Calculated properties

* α-quartz SiO2 (P3221), C on Si's site next to S on O's site, charge +1, C1 symmetry, local vibrational mode: the highest of 2, mainly a stretch of O-C: RPBE at r2SCAN's lattice (remark: its lab check passed, but had no case like this) harmonic vibrational frequency 1428 cm^-1